Relaxed structures from a DFT study of Zn on Al's site next to interstitial H in Al2O3 (R-3c)

They can include metastable forms and reference structures, such as a clean host or a free molecule. Learned potentials proposed many of the starting structures, and made any amorphous part.

A periodic cell (Al75HO114Zn, charge +1, net moment 1 μB), relaxed in HSEsol:
191
Lattice="4.73 10.9236 -4.3021 7.0951 -9.5581 -4.3021 -11.8251 -1.3654 -4.3021" pbc="T T T"
O -0.725 -1.472 -11.827
O 1.647 0.106 -11.821
O -0.916 1.368 -11.818
Al 0.005 -0.003 -10.987
Al -0.019 -2.719 -10.511
Al -2.367 1.365 -10.504
Al 2.366 1.362 -10.504
O -1.648 -5.348 -9.678
O -3.815 -4.101 -9.68
O 0.868 -4.065 -9.67
O 3.1 -2.862 -9.669
O -1.655 -2.839 -9.68
O 0.725 -1.251 -9.676
O -4.006 -1.25 -9.684
O 5.464 -1.227 -9.689
O -1.449 0.001 -9.676
O 3.288 -0.003 -9.676
O -4.006 1.259 -9.674
O 0.723 1.253 -9.674
O 5.464 1.266 -9.685
O -1.644 2.843 -9.671
O 3.087 2.841 -9.673
O -3.811 4.096 -9.676
O 0.913 4.097 -9.673
O -1.641 5.349 -9.675
Al -4.741 2.737 -8.85
Al -2.355 6.833 -8.852
Al -4.721 -5.466 -8.838
Al -0.012 -5.456 -8.849
Al -2.367 -1.365 -8.845
Al 2.368 -1.376 -8.844
Al 7.104 -1.347 -8.849
Al -0.001 2.73 -8.849
Al 4.724 2.724 -8.837
Al -2.37 -4.094 -8.364
Al 2.352 -4.105 -8.353
Al -4.731 -0.003 -8.371
Al 0.006 -0.005 -8.363
Al 4.734 -0.006 -8.367
Al 9.465 0.001 -8.364
Al -2.367 4.1 -8.365
Al 2.368 4.095 -8.364
Al -4.73 8.188 -8.363
Al -4.722 -8.188 -8.312
O -5.475 3.977 -7.56
O -0.911 6.849 -7.565
O -0.918 -9.557 -7.526
O -3.086 -8.311 -7.511
O -5.455 -6.715 -7.518
O -0.731 -6.715 -7.524
O -3.284 -5.464 -7.526
O 1.425 -5.463 -7.517
O 3.993 -4.272 -7.491
O -5.456 -4.215 -7.535
O -0.735 -4.206 -7.52
O -3.092 -2.617 -7.532
O 1.644 -2.625 -7.523
O 6.379 -2.629 -7.531
O -5.646 -1.368 -7.539
O -0.918 -1.365 -7.529
O 3.821 -1.382 -7.534
O 8.542 -1.36 -7.528
O -3.091 -0.11 -7.527
O 1.649 -0.119 -7.529
O 6.374 -0.115 -7.531
O -5.458 1.471 -7.527
O -0.721 1.478 -7.525
O 4.016 1.473 -7.529
O 8.735 1.486 -7.538
O -3.275 2.741 -7.495
O 1.454 2.725 -7.528
O 6.195 2.73 -7.545
O -0.728 3.986 -7.509
O 4.008 3.978 -7.527
O 8.74 3.985 -7.529
O -7.827 5.577 -7.534
O -3.089 5.563 -7.498
O 1.648 5.576 -7.533
O -5.653 6.831 -7.527
O -3.087 8.086 -7.529
Al -7.096 -6.822 -6.686
Al -2.367 -6.829 -6.687
Al 4.733 -2.751 -6.703
Al -4.734 -2.732 -6.703
Al 0.001 -2.728 -6.692
Al 9.46 -2.727 -6.691
Al -7.112 1.354 -6.696
Al -2.36 1.351 -6.704
Al 2.378 1.352 -6.693
Al 7.096 1.362 -6.694
Al -4.774 5.458 -6.698
Al 0.014 5.495 -6.725
Al 4.728 5.457 -6.689
Al -2.364 9.571 -6.694
Al 2.242 -6.827 -6.647
Al 2.363 -9.578 -6.24
Al -4.728 -5.458 -6.21
Al 4.693 -5.456 -6.193
Al -0.032 -5.443 -6.21
Al -7.095 -1.368 -6.221
Al -2.365 -1.379 -6.219
Al 2.375 -1.376 -6.216
Al 7.097 -1.368 -6.214
Al -9.448 2.734 -6.21
Al -4.781 2.702 -6.235
Al 0.041 2.722 -6.239
Al 4.729 2.727 -6.213
Al 2.39 6.835 -6.219
Al 7.092 6.829 -6.206
Al -2.363 6.873 -6.235
O 3.121 -8.071 -5.423
O 0.897 -6.822 -5.362
O 5.655 -6.821 -5.373
O -1.651 -5.574 -5.372
O 3.062 -5.582 -5.358
O 7.836 -5.592 -5.354
O -8.731 -3.991 -5.371
O -4.003 -3.979 -5.387
O 0.72 -3.986 -5.373
O 5.476 -4.011 -5.403
O -6.176 -2.726 -5.392
O -1.445 -2.732 -5.377
O 3.292 -2.743 -5.378
O -8.732 -1.484 -5.376
O -4.007 -1.469 -5.386
O 0.733 -1.484 -5.377
O 5.457 -1.492 -5.382
O -6.372 0.111 -5.384
O -1.629 0.093 -5.379
O 3.098 0.102 -5.382
O -8.554 1.353 -5.374
O -3.796 1.386 -5.359
O 0.932 1.356 -5.378
O 5.651 1.364 -5.384
O -6.406 2.606 -5.382
O 3.091 2.612 -5.377
O -4.23 4.193 -5.396
O 0.727 4.209 -5.372
O 5.451 4.2 -5.388
O 3.284 5.455 -5.38
O -1.335 5.611 -5.416
O 5.449 6.715 -5.379
O 0.775 6.751 -5.381
O 3.099 8.315 -5.381
O 0.923 9.57 -5.382
O -1.559 2.564 -5.303
Zn -2.461 4.221 -4.956
Al -4.738 0.002 -4.553
Al 4.755 -8.194 -4.525
Al -2.368 -4.092 -4.543
Al 2.358 -4.087 -4.533
Al -9.449 -0.015 -4.524
Al 0.026 -0.012 -4.541
Al 4.738 -0.009 -4.548
Al 2.372 4.086 -4.537
Al 4.732 8.189 -4.536
Al -4.722 -2.719 -4.081
Al 0.001 -2.735 -4.062
Al 4.731 -2.733 -4.066
Al -2.333 1.292 -4.089
Al -7.111 1.367 -4.07
Al 2.376 1.355 -4.065
Al 0.052 5.524 -4.111
Al 4.717 5.463 -4.07
Al 2.365 -6.801 -4.029
H -0.904 3.397 -3.999
O 1.638 -5.343 -3.214
O -0.915 -4.098 -3.226
O 3.816 -4.1 -3.229
O -3.083 -2.839 -3.236
O 1.644 -2.843 -3.225
O -0.719 -1.254 -3.226
O 4.009 -1.259 -3.23
O -5.454 -1.247 -3.237
O -3.281 -0.015 -3.237
O 1.453 -0.005 -3.223
O 4.01 1.245 -3.231
O -5.469 1.254 -3.227
O -0.711 1.252 -3.204
O 1.656 2.822 -3.209
O -0.789 4.011 -3.228
O 3.808 4.091 -3.229
O 1.645 5.348 -3.225
O -3.119 2.685 -3.044
Al -2.361 -1.374 -2.389
Al 2.374 -1.37 -2.388
Al 0.085 2.655 -2.276
Al 0.003 -0.033 -1.906
O 0.925 -1.376 -1.072
O -1.637 -0.109 -1.073
O 0.727 1.443 -1.038

A periodic cell (Al75HO114Zn), relaxed in HSEsol:
191
Lattice="4.73 10.9236 -4.3021 7.0951 -9.5581 -4.3021 -11.8251 -1.3654 -4.3021" pbc="T T T"
O -0.725 -1.471 -11.828
O 1.647 0.107 -11.822
O -0.919 1.364 -11.819
Al 0.003 0.001 -10.988
Al -0.022 -2.715 -10.512
Al -2.369 1.363 -10.511
Al 2.367 1.364 -10.506
O -1.646 -5.346 -9.68
O -3.816 -4.102 -9.681
O 0.858 -4.056 -9.671
O -1.659 -2.836 -9.681
O 3.09 -2.848 -9.676
O -4.009 -1.252 -9.678
O 0.722 -1.247 -9.678
O 5.46 -1.235 -9.684
O -1.449 0.001 -9.675
O 3.283 -0.001 -9.677
O -4.008 1.258 -9.672
O 0.724 1.255 -9.679
O 5.453 1.259 -9.68
O -1.645 2.843 -9.675
O 3.088 2.842 -9.676
O -3.812 4.097 -9.677
O 0.915 4.097 -9.677
O -1.642 5.349 -9.677
Al -0.004 2.73 -8.852
Al -4.733 -5.47 -8.847
Al -0.004 -5.452 -8.846
Al -2.369 -1.362 -8.839
Al 2.366 -1.371 -8.841
Al 7.1 -1.346 -8.848
Al -4.741 2.738 -8.849
Al 4.73 2.731 -8.843
Al -2.358 6.83 -8.846
Al -2.37 -4.095 -8.364
Al 2.357 -4.099 -8.352
Al -4.729 0.001 -8.365
Al 0.002 -0.004 -8.364
Al 4.73 -0.001 -8.365
Al 9.462 0.006 -8.364
Al -2.369 4.098 -8.361
Al 2.368 4.097 -8.368
Al -4.729 8.189 -8.363
Al -4.733 -8.192 -8.317
O -5.48 3.981 -7.568
O -0.911 6.846 -7.559
O -0.916 -9.556 -7.526
O -3.088 -8.309 -7.514
O -5.455 -6.714 -7.517
O -0.731 -6.716 -7.53
O -3.286 -5.464 -7.528
O 1.431 -5.463 -7.52
O -5.458 -4.214 -7.537
O -0.736 -4.207 -7.521
O 3.983 -4.196 -7.485
O -3.093 -2.617 -7.529
O 1.637 -2.616 -7.522
O 6.382 -2.621 -7.531
O -5.645 -1.367 -7.534
O -0.92 -1.365 -7.527
O 3.816 -1.366 -7.527
O 8.543 -1.359 -7.527
O -3.089 -0.108 -7.524
O 1.644 -0.114 -7.528
O 6.372 -0.112 -7.528
O -5.462 1.474 -7.53
O -0.719 1.475 -7.535
O 4.009 1.475 -7.529
O 8.737 1.478 -7.522
O -3.277 2.74 -7.502
O 1.456 2.726 -7.532
O 6.175 2.73 -7.524
O -0.722 3.986 -7.524
O 4.004 3.982 -7.531
O 8.737 3.984 -7.524
O -7.829 5.579 -7.538
O -3.091 5.569 -7.509
O 1.646 5.578 -7.536
O -5.656 6.833 -7.532
O -3.087 8.086 -7.528
Al -7.1 -6.827 -6.689
Al -2.364 -6.825 -6.691
Al 2.357 -6.834 -6.687
Al -4.733 -2.733 -6.699
Al -0.003 -2.731 -6.691
Al 4.73 -2.742 -6.698
Al 9.459 -2.727 -6.692
Al -7.109 1.356 -6.692
Al -2.353 1.358 -6.677
Al 2.376 1.354 -6.692
Al 7.094 1.365 -6.691
Al -4.775 5.461 -6.7
Al 0.006 5.486 -6.72
Al 4.732 5.457 -6.697
Al -2.36 9.567 -6.692
Al 4.678 -5.485 -6.263
Al 2.365 -9.554 -6.212
Al -4.731 -5.46 -6.214
Al -0.002 -5.462 -6.215
Al -7.092 -1.367 -6.216
Al -2.366 -1.367 -6.21
Al 2.368 -1.373 -6.211
Al 7.097 -1.367 -6.214
Al -9.447 2.735 -6.211
Al -4.774 2.711 -6.233
Al 0.038 2.721 -6.246
Al 4.731 2.727 -6.216
Al 2.387 6.837 -6.223
Al 7.092 6.827 -6.213
Al -2.365 6.854 -6.222
O 3.078 -8.091 -5.355
O 0.91 -6.83 -5.375
O 5.666 -6.822 -5.369
O -1.643 -5.575 -5.378
O 3.074 -5.581 -5.363
O 7.842 -5.591 -5.354
O -8.733 -3.989 -5.373
O -4.004 -3.981 -5.387
O 0.722 -3.984 -5.374
O 5.47 -4.021 -5.413
O -6.176 -2.729 -5.388
O -1.446 -2.731 -5.377
O 3.286 -2.73 -5.362
O -8.731 -1.482 -5.374
O -4.009 -1.471 -5.38
O 0.725 -1.477 -5.373
O 5.458 -1.49 -5.38
O -6.369 0.111 -5.38
O -1.643 0.099 -5.367
O 3.098 0.104 -5.378
O -8.55 1.355 -5.375
O -3.804 1.385 -5.372
O 0.935 1.357 -5.379
O 5.648 1.362 -5.378
O -6.404 2.609 -5.384
O 3.092 2.614 -5.377
O -4.237 4.22 -5.424
O 0.736 4.209 -5.382
O 5.448 4.203 -5.388
O 3.282 5.458 -5.383
O -1.35 5.578 -5.41
O 5.448 6.717 -5.385
O 0.769 6.75 -5.384
O 3.097 8.315 -5.382
O 0.922 9.566 -5.378
O -1.539 2.559 -5.338
Zn -2.498 4.173 -4.844
Al 4.729 -8.186 -4.542
Al -2.365 -4.094 -4.547
Al 2.364 -4.1 -4.54
Al -9.447 -0.011 -4.523
Al -4.726 0.009 -4.54
Al 0.001 0.002 -4.54
Al 4.737 -0.009 -4.543
Al 2.371 4.088 -4.539
Al 4.73 8.19 -4.539
Al 2.364 -6.83 -4.06
Al -4.725 -2.717 -4.074
Al 0.004 -2.73 -4.064
Al 4.728 -2.738 -4.07
Al -7.098 1.37 -4.065
Al 2.373 1.353 -4.064
Al 0.044 5.526 -4.117
Al 4.715 5.464 -4.076
Al -2.369 1.383 -4.035
H -0.864 3.412 -4.013
O 1.642 -5.352 -3.223
O -0.914 -4.097 -3.229
O 3.816 -4.099 -3.227
O -3.083 -2.837 -3.236
O 1.643 -2.844 -3.223
O -0.721 -1.254 -3.223
O 4.012 -1.258 -3.226
O -5.452 -1.248 -3.229
O -3.283 0 -3.224
O 1.453 -0.006 -3.221
O 4.01 1.246 -3.227
O -5.459 1.254 -3.228
O -0.704 1.257 -3.202
O -3.09 2.799 -3.157
O 1.659 2.823 -3.208
O -0.758 4.021 -3.237
O 3.808 4.093 -3.23
O 1.647 5.352 -3.229
Al -2.368 -1.363 -2.392
Al 2.373 -1.37 -2.39
Al 0.082 2.656 -2.272
Al 0 -0.028 -1.908
O 0.923 -1.373 -1.072
O -1.64 -0.108 -1.071
O 0.733 1.442 -1.038
